Q: What does r2SCAN give for BaY2Ge3O10 [P21/m, #11]?
A: The 1D u_rms(Ba) at 298 K is 0.094 Å, the 1D u_rms(Y) at 298 K is 0.077 Å, the 1D u_rms(Ge) at 298 K is 0.075 Å and the 1D u_rms(O) at 298 K is 0.102 Å.